Calculated properties

## bare Cu(100), surface Cu atom (bonded to H and 8 Cu, and to Si of the adsorbate; 0.1 Å above the adsorbate-free surface's top heavy atom) beside reacted SiH2I2 (split into SiH2 (on Cu) and 2 × I (on Cu)), coverage 0.99 per nm²
r2SCAN on r2SCAN+rVV10 geometries results
remark: other products may be lower
Bader charge of Cu (ground state): 0.06 e
Bader charge of Cu (with the core hole, counting its charge): 0.56 e

## Si(111)(2×2) + 7.8 I/nm², adsorbed on the bare adatom–rest-atom surface, removal of one surface atom as SiI2(g), surface unit cell of 1.53 nm²
HSE06//r2SCAN+rVV10 results
remark: not checked against measurements; a rebuilt layer, which a real surface needn't reach; an upper bound
removal energy (at the easiest site found, with any ligands taken from the surface): 1.57 eV

## monoclinic HfO2(-111) hydroxylated to 2.3 bridged and 2.3 terminal OH groups/nm², P atom (in Cl2P; bonded to 2 Cl, and to O of the surface) of reacted PCl3 (split into Cl2P (on Hf and O) and Cl (on Hf)), adsorbed at an areal density of 0.76/nm²
r2SCAN ΔSCF on r2SCAN+rVV10 geometries results
remark: not checked against measurements; other products may be lower
core-level P 2p3/2 binding-energy shift (relative to P bonded to 3 Cl in gaseous PCl3): -1.99 eV
initial-state part of the P 2p3/2 shift (relative to P bonded to 3 Cl in gaseous PCl3): -0.85 eV
final-state (screening) part of the P 2p3/2 shift (relative to P bonded to 3 Cl in gaseous PCl3): -1.14 eV

## gas-phase oxidative addition RhCp(CO) + H2S → RhHCp(SH)(CO)
CCSD(T)//ωB97X-D3(BJ) results
remark: the same calculation in ωB97M-V missed its lab check on transition metals' reaction enthalpies
reaction enthalpy at 298 K: -157.2 kJ/mol